Simulation summary

Compound  Space group  Case  Theory  Result
CuAgS2C2O6F6  R3  -  r2SCAN+D3(BJ)  average electron effective mass 1.07 m_0
Zn5S3SeTe  R3m  (10-10) plane strained biaxially by -1.5%  LDA  energy relative to the unstrained structure 3.978 meV/atom; average of the two in-plane principal stresses (tension taken as positive) -2.052 GPa
Li2ZnSiS4  I-42m  -  PBEsol  second-order elastic constant C13 34.89 GPa; second-order elastic constant C33 68.48 GPa; second-order elastic constant C44 19.88 GPa; VRH Poisson's ratio 0.315; longitudinal sound speed in the polycrystalline material 5.512 km s⁻¹; transverse elastic wave velocity in the polycrystal 2.863 km s⁻¹
CaYPtGa  Amm2  -  r2SCAN  computed band-gap energy 0.00 eV